Calculations on a Cu interstitial in bromellite (beryllium oxide) with DFT-HSE06 (remark: further charges may be stable) yield a transition level ε(+3/+2) measured from the VBM of 0.03 eV, a transition level ε(+3/+2) measured down from the CBM of 9.54 eV, a transition level ε(+2/+1) measured from the VBM of 2.91 eV, a transition level ε(+2/+1) measured down from the CBM of 6.67 eV, a transition level ε(+1/0) measured from the VBM of 7.03 eV and a transition level ε(+1/0) measured down from the CBM of 2.54 eV.